r2SCAN gives Cd2(CN2)Cl2 in C2/m a total magnetic moment per atom of 0.00 Bohr magnetons per atom.
r2SCAN predicts that LiFePdF6 in P-31c has a total magnetic moment per atom of 0.33 Bohr magnetons per atom.
PBE predicts that Mg2(OH)3Cl in R-3m has a total magnetic moment per atom of 0.00 Bohr magnetons per atom.
PBE predicts that MnHf2O6 in P42/mnm has a total magnetic moment per atom of 0.00 Bohr magnetons per atom.
r2SCAN gives La4NiSb4 in Immm a total magnetic moment per atom of 0.00 Bohr magnetons per atom.
PBE gives MgBe5N4 in P2/m a total magnetic moment per atom of 0.00 Bohr magnetons per atom.
HSEsol predicts that NaCuS in P63/mmc has a total magnetic moment per atom of 0.00 Bohr magnetons per atom.
PBE predicts that CaBe6 in Pm-3m has a total magnetic moment per atom of 0.00 Bohr magnetons per atom.
r²SCAN+U gives Li3Mn2O5 in C2/m a total magnetic moment per atom of 0.00 Bohr magnetons per atom.
r2SCAN predicts that K2ZnPdF6 in Fm-3m has a total magnetic moment per atom of 0.00 Bohr magnetons per atom.
r²SCAN+D4 predicts that Cd2As3I in C2/c has a total magnetic moment per atom of 0.00 Bohr magnetons per atom.
r2SCAN gives LaWC2 in Cmcm a total magnetic moment per atom of 0.00 Bohr magnetons per atom.
r2SCAN gives CaFe2Co2B4 in P-4 a total magnetic moment per atom of 0.00 Bohr magnetons per atom.
HSEsol gives YBS3 in Pna21 a total magnetic moment per atom of 0.00 Bohr magnetons per atom.
HSE06 predicts that KCuTiSe3 in Cmcm has a total magnetic moment per atom of 0.00 Bohr magnetons per atom.
r²SCAN+rVV10 gives YBi3Se3S3 in C2/m a total magnetic moment per atom of 0.00 Bohr magnetons per atom.